cubic Hf1 Mo1 V4 (F-43m) was studied in HSE (remark: without LO-TO splitting), where its highest optical phonon frequency at Γ equals 320 cm-1.
trigonal C5 Hf1 Si2 Ta2 (P3m1) was studied in GGA-PBEsol (remark: without LO-TO splitting), where its highest optical phonon frequency at Γ equals 748 cm-1.
Within vdW-DF3-opt1, WO3 (P4/nmm) (+4.5% shear strain between [001] and [110]) (remark: without LO-TO splitting) is found to have a highest optical phonon frequency at Γ of 1038 cm-1.
IrNiCu (P3m1) was studied in GGA-PBEsol (remark: without LO-TO splitting), where its highest optical phonon frequency at Γ equals 275 cm-1.